DFT (r2SCAN) predicts that the 121Sb Mössbauer resonance in Sr₃Al₂SbO₉ [P3̄m1] has an isomer shift against InSb (Sb) of 9.22 mm/s, a quadrupole coupling (Sb) of 0.27 mm/s, a field gradient Vzz (Sb) of -0.62 ×10²¹ V/m² and a field gradient's asymmetry (Sb) of 0.00.